* Ba0.5Pb0.5TiO3/BaTiO3 on NdScO3(001): a dielectric-dependent hybrid + spin-orbit coupling valence band offset (Ba$_{0.5}$Pb$_{0.5}$TiO$_{3}$ relative to BaTiO$_{3}$) 0.555 eV, theoretical band gap of Ba$_{0.5}$Pb$_{0.5}$TiO$_{3}$ 2.615 eV, theoretical band gap of BaTiO$_{3}$ 3.153 eV